With r²SCAN + SOC, we obtain for Sr$_4$SbPO [I4mm, no. 107] an electrical conductivity per relaxation time σ/τ of the undoped material at 900 K of 0.0010 ×10¹⁸ per Ω m s.

Calculations on BaSr2AsN [P4/mmm] with r²SCAN + SOC (remark: The undoped crystal's own electrons and holes change the coefficient by 10 μV/K or more up to 10¹⁹ per cm³ at 300 K, up to 10²⁰ at 600 K and up to 10²⁰ at 900 K, and the second set's often at heavier doping and lower temperature too. Those values, of which some even have their sign reversed, hang on the gap, and on giving electrons and holes the same relaxation time. r2SCAN usually makes a gap too narrow. HSE06 gives these bands a gap of 0.50 eV) yield an electrical conductivity per relaxation time σ/τ of the undoped material at room temperature of 0.29 ×10¹⁸ per Ω m s, an electrical conductivity per relaxation time σ/τ of the undoped material at 600 K of 1.7 ×10¹⁸ per Ω m s and an electrical conductivity per relaxation time σ/τ of the undoped material at 900 K of 4.2 ×10¹⁸ per Ω m s.

Calculations on Sn$_2$Cd$_2$As$_3$P [C2, no. 5] with r²SCAN + SOC (remark: The undoped crystal's own electrons and holes change the coefficient by 10 μV/K or more up to 10¹⁸ per cm³ at 300 K, up to 10¹⁹ at 600 K and up to 10¹⁹ at 900 K, and the second set's often at heavier doping and lower temperature too. Those values, of which some even have their sign reversed, hang on the gap, and on giving electrons and holes the same relaxation time. r2SCAN usually makes a gap too narrow. HSE06 gives these bands a gap of 0.50 eV) yield an undoped electrical conductivity over relaxation time along the third principal axis at room temperature of 0.032 ×10¹⁸ per Ω m s, an undoped electrical conductivity over relaxation time along the third principal axis at 600 K of 0.37 ×10¹⁸ per Ω m s and an undoped electrical conductivity over relaxation time along the third principal axis at 900 K of 1.0 ×10¹⁸ per Ω m s.

With r²SCAN + SOC, we obtain for In$_2$Ag$_2$Te$_3$S [C2, no. 5] (remark: The undoped crystal's own electrons and holes change the coefficient by 10 μV/K or more up to 10¹⁸ per cm³ at 600 K and up to 10¹⁹ at 900 K, and the second set's often at heavier doping and lower temperature too. Those values, of which some even have their sign reversed, hang on the gap, and on giving electrons and holes the same relaxation time. r2SCAN usually makes a gap too narrow. HSE06 gives these bands a gap of 0.94 eV) a σ/τ (undoped, best-conducting axis, 300 K) of 4.6e-05 ×10¹⁸ per Ω m s, a σ/τ (undoped, best-conducting axis, 600 K) of 0.022 ×10¹⁸ per Ω m s, a σ/τ (undoped, best-conducting axis, 900 K) of 0.22 ×10¹⁸ per Ω m s, an undoped σ/τ along the second-best conducting axis at room temperature of 3.2e-05 ×10¹⁸ per Ω m s, an undoped σ/τ along the second-best conducting axis at 600 K of 0.016 ×10¹⁸ per Ω m s and an undoped σ/τ along the second-best conducting axis at 900 K of 0.17 ×10¹⁸ per Ω m s.

With r²SCAN + SOC, we obtain for silver aluminum tin sulfide (AgAlSnS$_4$) [Imma, no. 74] (remark: The undoped crystal's own electrons and holes change the coefficient by 10 μV/K or more up to 10¹⁹ per cm³ at 900 K, and the second set's often at heavier doping and lower temperature too. Those values hang on the gap, and on giving electrons and holes the same relaxation time. r2SCAN usually makes a gap too narrow. HSE06 gives these bands a gap of 1.41 eV) an a-axis electrical conductivity per relaxation time σ/τ of the undoped material at 600 K of 0.0024 ×10¹⁸ per Ω m s, an a-axis electrical conductivity per relaxation time σ/τ of the undoped material at 900 K of 0.068 ×10¹⁸ per Ω m s, an intrinsic σ/τ along b at 600 K of 0.0019 ×10¹⁸ per Ω m s, an intrinsic σ/τ along b at 900 K of 0.056 ×10¹⁸ per Ω m s, an intrinsic σ/τ along c at 600 K of 0.0023 ×10¹⁸ per Ω m s and an intrinsic σ/τ along c at 900 K of 0.064 ×10¹⁸ per Ω m s.

With HSE, we obtain for TlNdSe2 [R-3m] an electrical conductivity per relaxation time σ/τ of the undoped material at 900 K of 0.00031 ×10¹⁸ per Ω m s.

Calculations on TlLuTe2 [R-3m] with r²SCAN + SOC (remark: The undoped crystal's own electrons and holes change the coefficient by 10 μV/K or more up to 10¹⁸ per cm³ at 900 K, and the second set's often at heavier doping and lower temperature too. Those values hang on the gap, and on giving electrons and holes the same relaxation time. r2SCAN usually makes a gap too narrow. HSE06 gives these bands a gap of 0.79 eV) yield an a-axis electrical conductivity per relaxation time σ/τ of the undoped material at 600 K of 0.018 ×10¹⁸ per Ω m s, an a-axis electrical conductivity per relaxation time σ/τ of the undoped material at 900 K of 0.23 ×10¹⁸ per Ω m s, an intrinsic σ/τ along c at 600 K of 0.019 ×10¹⁸ per Ω m s and an intrinsic σ/τ along c at 900 K of 0.24 ×10¹⁸ per Ω m s.

With HSE06 + SOC, we obtain for SnSb$_2$Te$_4$ [R$\bar{3}$m, no. 166] an a-axis electrical conductivity per relaxation time σ/τ of the undoped material at room temperature of 0.058 ×10¹⁸ per Ω m s, an a-axis electrical conductivity per relaxation time σ/τ of the undoped material at 600 K of 0.73 ×10¹⁸ per Ω m s, an a-axis electrical conductivity per relaxation time σ/τ of the undoped material at 900 K of 2.7 ×10¹⁸ per Ω m s, an intrinsic σ/τ along c at room temperature of 0.0096 ×10¹⁸ per Ω m s, an intrinsic σ/τ along c at 600 K of 0.20 ×10¹⁸ per Ω m s and an intrinsic σ/τ along c at 900 K of 1.0 ×10¹⁸ per Ω m s.